Computed values

Q: What does PBE0-D3(BJ)/SMD//B3LYP-D4 give for the aqueous oxidation of the Si-Si bond of SiF3-SiH2PH2 (a cluster model of phosphorus-doped silicon) by H2O2 (stepwise oxidation mechanism, 3 additional explicit waters, etchant concentration 1 mol/L) (remark: this method missed its lab check; in ωB97M-V/SMD it lies below a neighboring minimum, so is no barrier from that side)?
A: The relative Gibbs energy of TS2 (hydrogen transfer, 25 °C, separated reactants as zero) is 27.9 kJ mol⁻¹.

Task: estimate the ωB97M-V/SMD//B3LYP-D4 result for Si–Si scission by NH2O⁻(aq) at SiH-Si in a Si(111) cluster model (corner site, H-terminated Si10 cage) (microsolvated by 3 extra waters, 1 mol/L etchant, associative route) (remark: this method missed its lab check; no saddle was found, so a constrained structure stands in for it).
Answer: ΔG‡ of TS2 (Si–Si scission, 25 °C) measured from the separated reactants 40.4 kJ mol⁻¹